First-principles data

Crystal & Symmetry & Case & Method & Remark & CQ(⁶⁹Ga) [MHz] & Spin-up minus spin-down electron count in the atom's Voronoi cell [electrons] \\
\hline
wurtzite GaN & P6_3mc & B-for-Ga substitution neighboring Be at an interstitial site, charge +1, spin 1/2, about Cs symmetry, nucleus: Ga with 4 N at 1.93 to 1.95 Å, 4.81 Å from the atom with the most spin, mean of 2 alike & DD-PBE0 on HSE06 geometries & this charge is never the stable one & 2.78 & 0.005 \\
beta-Ga2O3 & C2/m & Al on Ga's site next to Li on Ga's site, charge -1, spin 1/2, on the Ga site with 4 O at a mean 1.84 Å and the Ga site with 6 O at a mean 2.00 Å, about C1 symmetry, nucleus: Ga with 4 O at 1.83 to 1.86 Å, 4.27 Å from the atom with the most spin & r2SCAN on HSE06 geometries & - & 14.9 & -0.001 \\